First-principles data

Calculations on hexagonal WC [P-6m2] (species: O2, start: crystal) with r²SCAN yield an energy release (−ΔE) on reactive uptake of O₂ of 6.03 eV per molecule and a first-step gravimetric O₂ capacity of 22.2 %.